Calculated properties

Compound  Space group  Functional  Result
Yb(IO3)3·2H2O  P-1  r²SCAN+rVV10  electrons per atom (filled shells, I 5p) 2.2; band centre from the valence band top (filled shells, I 5p) -5.01 eV; electrons per atom (filled shells, O 2p) 4.9; band centre from the valence band top (filled shells, O 2p) -2.48 eV
Ga2MgRh2  P4/mbm, tetragonal  r²SCAN  electrons per atom (filled shells, Rh 4d) 8.5; band centre from the Fermi level (filled shells, Rh 4d) -2.69 eV; electrons per atom (filled shells, Ga 4s) 1.1; band centre from the Fermi level (filled shells, Ga 4s) -7.59 eV; electrons per atom (filled shells, Ga 4p) 2.3; band centre from the Fermi level (filled shells, Ga 4p) -3.96 eV
BaO6Ru2  Pbam, orthorhombic  r²SCAN  electrons per atom (filled shells, Ba 5p) 5.9; band centre from the valence band top (filled shells, Ba 5p) -11.50 eV; electrons per atom (filled shells, Ru 4d) 5.6; band centre from the valence band top (filled shells, Ru 4d) -4.71 eV; electrons per atom (filled shells, O 2p) 4.9; band centre from the valence band top (filled shells, O 2p) -3.80 eV
LiO6Si2V  P21/c, monoclinic  r²SCAN+U  electrons per atom (filled shells, V 3d) 3.1; band centre from the valence band top (filled shells, V 3d) -2.15 eV; electrons per atom (filled shells, Si 3p) 0.9; band centre from the valence band top (filled shells, Si 3p) -6.28 eV; electrons per atom (filled shells, O 2p) 5.2; band centre from the valence band top (filled shells, O 2p) -4.47 eV